## gaseous W(CO)5(py)⁻, doublet, anion of: pentacarbonyl(pyridine)tungsten
ωB97X-D3(BJ) results
center-to-ligand d$_{min}$(W–C): 1.979 Å
longest W–C distance from the central atom to a ligand: 2.054 Å
W–N distance: 2.223 Å
smallest C–W–C valence angle: 88 degrees
largest C–W–C bond angle: 177 degrees
C-W-N bond angle (min.): 91 degrees